First-principles data

- hexagonal ordered TiMg$_{0.5}$Zn$_{0.5}$Ga (P-6m2), superlattice, 1/1 stacking: r2SCAN meta-GGA incompressibility 104 GPa
- orthorhombic Pt$_6$FeCr (Pmma), superlattice, 2/2 stacking: PET-OMat-S (machine-learned potential) incompressibility 183 GPa
- cubic InZr$_3$ (Pm-3n): PET-OMAD-S (machine-learned potential) incompressibility 94 GPa
- tetragonal GaAlZnV (I-4m2), superlattice, 1/1 stacking: PET-OMAD-S (machine-learned potential) incompressibility 126 GPa
- orthorhombic ordered Mg$_{0.5}$Zn$_{0.5}$SnSb$_2$ (P222$_1$), superlattice, 2/2 stacking: SevenNet-0 (machine-learned potential) incompressibility 41 GPa
- α-tantalum hemicarbide (P-3m1): r2SCAN meta-GGA incompressibility 273 GPa
- PtPdNiAl (Pmmm): PET-OMat-S (machine-learned potential) incompressibility 186 GPa
- rhombohedral PbSrBr (R-3m): SevenNet-l3i5 (machine-learned potential) incompressibility 27 GPa
- tetragonal ordered CdS$_{0.5}$Se$_{0.25}$Te$_{0.25}$ (I-4): SevenNet-0 (machine-learned potential) incompressibility 42 GPa
- monoclinic Au$_4$Pd$_4$PtBa$_3$ (C2/m), superlattice, 1/1 stacking: PET-OMat-S (machine-learned potential) incompressibility 82 GPa
- trigonal Sr$_2$H$_2$O$_2$ClBr (P3m1): DFT (PBEsol) incompressibility 39 GPa
- tetragonal ordered HgSe$_{0.5}$S$_{0.5}$ (P-4m2), superlattice, 2/2 stacking: Stillinger-Weber (force field) incompressibility 59 GPa